Computed values

ScInTeO6 (P312)
functional: r2SCAN shifted to the HSE06 gap
refractive index at long wavelengths: 1.95
electronic permittivity: 3.80
refractive index at 589 nm: 1.99
birefringence at long wavelengths: 0.055
birefringence at 589 nm: 0.054
Abbe number: 37

Sr2CeN2Cl2 (I4/mmm)
functional: HSE06
calculated band gap: 2.64 eV